TiW$_{3}$ (space group P4/mmm) / PBEsol+DMFT / calculated band-gap energy: 0.00 eV
N$_{2}$TaTi (space group Pmmn) / PET-OMat-S (machine-learned potential) / modulus of rigidity (Hill average): 143.6 GPa / Hill-averaged Young's modulus: 370.1 GPa / Poisson's ratio (Hill): 0.289 / isotropic aggregate V$_{P}$: 6.787 km/s / polycrystalline shear wave velocity: 3.700 km/s / Debye temperature from elastic wave velocities: 567.2 K
YSbO2S (space group P3m1) / HSE06+BSE / binding energy E$_{b}$ of the lowest-energy direct exciton: 0.246 eV / photon energy of the first optically allowed exciton resonance: 3.088 eV / index of refraction at 589 nm (excitons included): 2.981
cubic FeSbV, +0.5% uniaxial strain along [001] / PET-OMat-S (machine-learned potential) / energy difference ΔE with respect to the unstrained lattice: 0.273 meV atom⁻¹ / uniaxial stress σ (positive in tension): 1.139 GPa